{"compound": "a-GaZnO (Ga:Zn = 1:2)", "system": "Ga atom (bonded to 4 O at 1.82 to 1.89 Å) (the lower in coupling of 2 such), pristine structure from quench run 7", "method": "r2SCAN with semicore states", "remark": "such values missed their lab check; a learned potential made the glass", "⁷¹Ga quadrupolar coupling constant C_Q [MHz]": 15.0}
{"compound": "Ga₂O₃ in the amorphous state", "system": "Ga atom (bonded to 5 O; to 4 O without the defect; 3.99 Å from the defect) at interstitial H (charge -1; as H on metal; nearest metals Ga at 1.5 Å, Ga at 2.2 Å, Ga at 2.7 Å, Ga at 2.8 Å and Ga at 2.9 Å)", "method": "r²SCAN", "remark": "such values missed their lab check; a learned potential made the glass; usually not the lowest form at this charge", "⁷¹Ga quadrupolar coupling constant C_Q [MHz]": -12.2, "asymmetry parameter η of the electric field gradient tensor": 0.71}
{"compound": "a-GaZnO (Ga:Zn = 5:1)", "system": "Ga atom (bonded to 5 O; 3.19 Å from the defect) at an O vacancy with one H 2.4 Å away (charge -1; as H on metal; the missing O was bonded to 3 Ga; the metals nearest to the vacant site are Ga at 1.5 Å, Ga at 1.7 Å, Ga at 2.1 Å, Ga at 3.1 Å and Zn at 3.4 Å)", "method": "HSE06 on r2SCAN geometries", "remark": "such values missed their lab check; a learned potential made the glass; metals trap two of the electrons", "⁷¹Ga quadrupolar coupling constant C_Q [MHz]": -14.9}
{"compound": "amorphous Ga-Zn oxide (Ga:Zn = 1:1)", "system": "Ga atom (bonded to 4 O; 3.56 Å from the defect) at an O vacancy holding two H (charge +2; as one H on metal and a hydroxyl; the missing O was bonded to 2 Ga and 1 Zn; nearest metals Ga at 1.9 Å, Ga at 1.9 Å, Ga at 3.5 Å, Zn at 3.8 Å and Ga at 3.8 Å)", "method": "LAK on r2SCAN geometries", "remark": "such values missed their lab check; a learned potential made the glass; includes a lasting rearrangement of the glass", "⁷¹Ga quadrupolar coupling constant C_Q [MHz]": -13.6}
{"compound": "In-Ga-Zn oxide (amorphous, 4:1:1 metal atomic ratio)", "system": "Ga atom (bonded to 4 O; 3.13 Å from the defect) at an O vacancy (charge +2; the missing O was bonded to 2 In and 1 Ga; nearest metals In at 2.0 Å, Ga at 2.1 Å, In at 2.7 Å, Zn at 3.1 Å and Ga at 3.1 Å)", "method": "r²SCAN", "remark": "such values missed their lab check; a learned potential made the glass", "⁷¹Ga quadrupolar coupling constant C_Q [MHz]": 12.2, "asymmetry parameter η of the electric field gradient tensor": 0.78}
{"compound": "a-GaZnO (Ga:Zn = 2:1)", "system": "Ga atom (neighbours O at 1.82, 1.85, 1.90 and 1.91 Å; nearest metal Ga at 3.02 Å; 2.16 Å from the defect) at an O vacancy (charge +2; the missing O was bonded to 2 Ga and 2 Zn; nearest metals Ga at 2.2 Å, Zn at 2.4 Å, Ga at 2.4 Å, Zn at 2.7 Å and Zn at 2.8 Å)", "method": "r²SCAN", "remark": "such values missed their lab check; a learned potential made the glass", "⁷¹Ga quadrupolar coupling constant C_Q [MHz]": 28.1, "asymmetry parameter η of the electric field gradient tensor": 0.44}
{"compound": "a-InGaO (In:Ga = 2:1)", "system": "Ga atom (bonded to 4 O at 1.85 to 1.92 Å), pristine structure from quench run 5", "method": "r2SCAN with semicore states", "remark": "such values missed their lab check; a learned potential made the glass", "⁷¹Ga quadrupolar coupling constant C_Q [MHz]": 20.5}
{"compound": "amorphous In-Ga-Zn oxide (In:Ga:Zn = 3:2:1)", "system": "Ga atom (bonded to 4 O; 3.51 Å from the defect) at interstitial H (charge +1; as a hydroxyl; nearest metals Zn at 2.4 Å, In at 2.6 Å, Zn at 2.8 Å, Ga at 3.2 Å and Ga at 3.4 Å)", "method": "r²SCAN", "remark": "such values missed their lab check; a learned potential made the glass", "⁷¹Ga quadrupolar coupling constant C_Q [MHz]": 22.9, "asymmetry parameter η of the electric field gradient tensor": 0.65}
{"compound": "a-InGaO (In:Ga = 1:5)", "system": "Ga atom (bonded to 5 O at 1.89 to 1.98 Å), pristine structure from quench run 7", "method": "LAK on r2SCAN geometries", "remark": "such values missed their lab check; a learned potential made the glass", "⁷¹Ga quadrupolar coupling constant C_Q [MHz]": -17.0}
{"compound": "a-InGaO (In:Ga = 1:2)", "system": "Ga atom (bonded to 5 O; 3.93 Å from the defect) at an O vacancy holding one H (charge -1; as H on metal; the missing O was bonded to 3 In and 1 Ga; nearest metals Ga at 1.8 Å, In at 2.2 Å, In at 2.4 Å, In at 2.7 Å and Ga at 2.8 Å)", "method": "r²SCAN", "remark": "such values missed their lab check; a learned potential made the glass; metals trap two of the electrons, and in HSE06 such forms are almost never as stable as charge +1; includes a lasting rearrangement of the glass", "⁷¹Ga quadrupolar coupling constant C_Q [MHz]": -26.8, "asymmetry parameter η of the electric field gradient tensor": 0.73}
{"compound": "In-Ga-Zn oxide (amorphous, 2:3:1 metal atomic ratio)", "system": "Ga atom (bonded to 5 O; 3.66 Å from the defect) at interstitial H (charge -1; as H on metal; nearest metals In at 1.7 Å, In at 3.0 Å, Ga at 3.1 Å, Ga at 3.3 Å and Ga at 3.6 Å)", "method": "r²SCAN", "remark": "such values missed their lab check; a learned potential made the glass; usually not the lowest form at this charge", "⁷¹Ga quadrupolar coupling constant C_Q [MHz]": -7.4, "asymmetry parameter η of the electric field gradient tensor": 0.70}
{"compound": "amorphous In-Ga-Zn oxide (In:Ga:Zn = 1:3:6)", "system": "Ga atom (bonded to 5 O; 3.46 Å from the defect) at an O vacancy (charge 0; the missing O was bonded to 4 Zn; nearest metals Zn at 1.6 Å, Zn at 1.8 Å, Zn at 1.9 Å, Zn at 2.6 Å and Ga at 3.5 Å)", "method": "LAK on r2SCAN geometries", "remark": "such values missed their lab check; a learned potential made the glass", "⁷¹Ga quadrupolar coupling constant C_Q [MHz]": -7.3}
{"compound": "low-density a-InGaZnO₄ (ρ = 5.24 g/cm³)", "system": "Ga atom (bonded to 4 O; 3.53 Å from the defect) at an O vacancy with one H 2.4 Å away (charge -1; as H on metal; the missing O was bonded to 1 Ga and 2 Zn; the metals nearest to the vacant site are Zn at 1.5 Å, Ga at 1.6 Å, Zn at 1.6 Å, Zn at 3.5 Å and Ga at 3.6 Å)", "method": "HSE06 on r2SCAN geometries", "remark": "such values missed their lab check; a learned potential made the glass; metals trap two of the electrons, and in HSE06 such forms are almost never as stable as charge +1", "⁷¹Ga quadrupolar coupling constant C_Q [MHz]": 15.7}
{"compound": "amorphous In-Ga-Zn oxide (In:Ga:Zn = 1:4:1)", "system": "Ga atom (bonded to 5 O; 3.68 Å from the defect) at interstitial H (charge -1; as H on metal; nearest metals Zn at 1.6 Å, Ga at 1.8 Å, Ga at 2.4 Å, Ga at 2.8 Å and Ga at 2.9 Å)", "method": "HSE06 on r2SCAN geometries", "remark": "such values missed their lab check; a learned potential made the glass; usually not the lowest form at this charge; includes a lasting rearrangement of the glass", "⁷¹Ga quadrupolar coupling constant C_Q [MHz]": 10.9}
{"compound": "In-Ga-Zn oxide (amorphous, 1:3:2 metal atomic ratio)", "system": "Ga atom (bonded to 4 O; to 5 O without the defect; 2.38 Å from the defect) at an O vacancy (charge +2; the missing O was bonded to 1 In, 2 Ga and 1 Zn; nearest metals In at 2.1 Å, Zn at 2.3 Å, Ga at 2.4 Å, Ga at 2.4 Å and In at 2.8 Å)", "method": "r²SCAN", "remark": "such values missed their lab check; a learned potential made the glass", "⁷¹Ga quadrupolar coupling constant C_Q [MHz]": 17.7, "asymmetry parameter η of the electric field gradient tensor": 0.56}
{"compound": "amorphous In-Ga-Zn oxide (In:Ga:Zn = 10:1:1)", "system": "Ga atom (bonded to 6 O; to 5 O without the defect; 2.84 Å from the defect) at interstitial H (charge -1; as a hydroxyl; nearest metals In at 2.5 Å, In at 2.7 Å, In at 2.8 Å, Ga at 2.8 Å and Ga at 2.9 Å)", "method": "HSE06 on r2SCAN geometries", "remark": "such values missed their lab check; a learned potential made the glass; it may ionize in a larger cell; metals trap two of the electrons, and in HSE06 such forms are almost never as stable as charge +1", "⁷¹Ga quadrupolar coupling constant C_Q [MHz]": 19.4}
{"compound": "a-InGaO (In:Ga = 3:1)", "system": "Ga atom (bonded to 4 O; 3.65 Å from the defect) at an O vacancy holding one H (charge +1; as H on metal; the missing O was bonded to 2 In and 2 Ga; nearest metals Ga at 1.9 Å, In at 2.3 Å, Ga at 2.4 Å, In at 2.5 Å and Ga at 3.4 Å)", "method": "r²SCAN", "remark": "such values missed their lab check; a learned potential made the glass; the structure isn't a minimum in HSE06; includes a lasting rearrangement of the glass", "⁷¹Ga quadrupolar coupling constant C_Q [MHz]": 21.8, "asymmetry parameter η of the electric field gradient tensor": 0.39}
{"compound": "amorphous In-Ga-Zn oxide (In:Ga:Zn = 1:1:4)", "system": "Ga atom (with a share of the trapped electrons; neighbours O at 1.81, 1.84 and 1.87 Å; nearest metal In at 2.65 Å; 2.96 Å from the defect) at interstitial H (charge -1; as a hydroxyl; nearest metals Zn at 2.5 Å, Zn at 2.7 Å, Zn at 2.8 Å, Zn at 2.8 Å and Ga at 3.0 Å)", "method": "r²SCAN", "remark": "such values missed their lab check; a learned potential made the glass; metals trap two of the electrons, and in HSE06 such forms are almost never as stable as charge +1", "⁷¹Ga quadrupolar coupling constant C_Q [MHz]": 16.5, "asymmetry parameter η of the electric field gradient tensor": 0.72}
{"compound": "a-GaZnO (Ga:Zn = 1:5)", "system": "Ga atom (bonded to 4 O; 3.16 Å from the defect) at an O vacancy (charge 0; the missing O was bonded to 1 Ga and 3 Zn; nearest metals Zn at 1.6 Å, Ga at 1.6 Å, Zn at 2.4 Å, Zn at 2.4 Å and Ga at 3.2 Å)", "method": "LAK on r2SCAN geometries", "remark": "such values missed their lab check; a learned potential made the glass", "⁷¹Ga quadrupolar coupling constant C_Q [MHz]": 15.0}
{"compound": "In-Ga-Zn oxide (amorphous, 3:1:1 metal atomic ratio)", "system": "Ga atom (bonded to 4 O; to 5 O without the defect; 3.26 Å from the defect) at interstitial H (charge +1; as a hydroxyl; nearest metals Zn at 2.3 Å, Zn at 2.5 Å, In at 2.6 Å, In at 2.8 Å and In at 2.8 Å)", "method": "LAK on r2SCAN geometries", "remark": "such values missed their lab check; a learned potential made the glass; includes a lasting rearrangement of the glass", "⁷¹Ga quadrupolar coupling constant C_Q [MHz]": -13.3}
{"compound": "In-Ga-Zn oxide (amorphous, 1:1:2 metal atomic ratio)", "system": "Ga atom (bonded to 4 O; 3.52 Å from the defect) at interstitial H (charge -1; as H on metal; nearest metals Zn at 1.8 Å, Zn at 1.8 Å, Zn at 2.5 Å, Zn at 2.7 Å and In at 3.0 Å)", "method": "LAK on r2SCAN geometries", "remark": "such values missed their lab check; a learned potential made the glass; usually not the lowest form at this charge", "⁷¹Ga quadrupolar coupling constant C_Q [MHz]": -11.4}
{"compound": "In-Ga-Zn oxide (amorphous, 4:2:3 metal atomic ratio)", "system": "Ga atom (neighbours O at 1.82, 1.87 and 1.89 Å; H at 1.58 Å; nearest metal Zn at 3.20 Å; 1.58 Å from the defect) at an O vacancy with one H 3.4 Å away (charge -1; as H on metal; the missing O was bonded to 1 In, 1 Ga and 2 Zn; the metals nearest to the vacant site are In at 1.4 Å, In at 2.1 Å, In at 2.1 Å, Zn at 3.0 Å and Ga at 3.4 Å)", "method": "LAK on r2SCAN geometries", "remark": "such values missed their lab check; a learned potential made the glass; metals trap two of the electrons, and in HSE06 such forms are almost never as stable as charge +1", "⁷¹Ga quadrupolar coupling constant C_Q [MHz]": 17.3, "asymmetry parameter η of the electric field gradient tensor": 0.66}